{"formula": "Cs2RbMnO4", "sg": "Imm2", "case": "(100) surface, 15.7 Å film", "xc": "DFT-HSE06", "surface energy [J/m2]": 0.30}
{"formula": "Pt3Cu2", "sg": "P-3m1", "case": "(10-10) surface, 9.4 Å film", "xc": "MEAM (force field)", "surface energy [J/m2]": 1.88}
{"formula": "Al5CoCu4 (0 1 0)", "sg": "C2/m", "case": "6.0-Å-thick slab", "xc": "DFT-r2SCAN", "surface energy [J/m2]": 1.62}
{"formula": "Zr8CN2", "sg": "C2/m", "case": "(001) surface, 9.7 Å film", "xc": "DFT-PBEsol", "surface energy [J/m2]": 1.67}
{"formula": "PtTa5 (1 1 0)", "sg": "C2/m", "case": "9.5-Å-thick slab", "xc": "BEEF-vdW", "remark": "doubtful: it includes the strain energy of another functional's geometry", "surface energy [J/m2]": 2.83}
{"formula": "Ag2BaHfSe4 (1 0 0)", "sg": "I222", "case": "10.0-Å-thick slab", "xc": "PET-MAD-S 1.6 (machine-learned potential)", "surface energy [J/m2]": 0.40}
{"formula": "Ba2SrSn2Sb4", "sg": "C2/m", "case": "(010) surface, 8.0 Å film", "xc": "PET-OMat-S (machine-learned potential)", "surface energy [J/m2]": 0.37}
{"formula": "Co2FePt (1 0 0)", "sg": "I-4m2", "case": "7.2-Å-thick slab", "xc": "DFT-HSE06", "remark": "doubtful: it includes the strain energy of another functional's geometry", "surface energy [J/m2]": 1.63}
{"formula": "Y2PdGa2", "sg": "C2/m", "case": "(010) surface, 6.4 Å film", "xc": "DFT-r2SCAN", "surface energy [J/m2]": 1.48}
{"formula": "Cr2ZrS4", "sg": "C2/m", "case": "(001) surface, 5.4 Å film", "xc": "BEEF-vdW", "remark": "doubtful: it includes the strain energy of another functional's geometry", "surface energy [J/m2]": 0.40}
{"formula": "InAlSe2", "sg": "R3m", "case": "(11-20) surface, 3.7 Å film", "xc": "PET-OMat-S (machine-learned potential)", "surface energy [J/m2]": 0.03}
{"formula": "BGa2P3 (0 1 0)", "sg": "Cm", "case": "16.3-Å-thick slab", "xc": "DFT-HSE06", "remark": "doubtful: it includes the strain energy of another functional's geometry", "surface energy [J/m2]": 0.87}